Task: estimate the r²SCAN result for Ca2CuPS in P6_3/mmc.
Answer: ΔEf -1.58 eV atom⁻¹

Task: estimate the r²SCAN result for ThRhSb in R3m.
Answer: density 10.32 g/cm^3, energy relative to competing phases 102 meV/atom, cohesive energy Ec 5.72 eV atom⁻¹ and electronic density of states at the Fermi level N(EF) 0.32 per eV per atom

Task: estimate the GGA-PBEsol result for Na3BO3 in P2_1/c (remark: without LO-TO splitting).
Answer: highest Γ-point phonon frequency 1286 cm⁻¹

Task: estimate the r2SCAN+rVV10 result for Ti2CSb2 in P-3m1.
Answer: net magnetic moment μ 0.00 μB/atom

Task: estimate the r²SCAN result for 1T-LiTiS2 in P-3m1.
Answer: ΔEf -1.63 eV atom⁻¹

Task: estimate the at 0 K, PBEsol result for stibiocolumbite (NbSbO4).
Answer: largest linear electro-optic coefficient at constant strain 12.81 pm/V, largest product of refractive index cubed and clamped Pockels coefficient 206.3 pm/V and maximum ratio of clamped n³r to the dielectric constant in the field direction 2.37 pm/V

Task: estimate the r²SCAN result for YThSbTe in P4/mmm.
Answer: density 7.63 g/cm^3, energy relative to competing phases 44 meV/atom, cohesive energy Ec 5.02 eV atom⁻¹ and electronic density of states at the Fermi level N(EF) 0.70 per eV per atom

Task: estimate the PBEsol, harmonic result for PbBr2 in Fm-3m.
Answer: lowest non-acoustic phonon frequency at Γ using the PBEsol functional (negative values denote imaginary modes) 56 cm⁻¹, highest Γ-point phonon frequency without LO-TO splitting (PBEsol) 115 cm⁻¹, lowest cell-doubling zone-boundary phonon frequency from PBEsol (imaginary frequencies given as negative) 25 cm⁻¹, GGA-PBEsol frequency of the leading phonon instability (negative, 0 if absent) 0 cm⁻¹, highest phonon frequency calculated with PBEsol 132 cm⁻¹ and PBEsol mean phonon frequency ⟨ω⟩ 73 cm⁻¹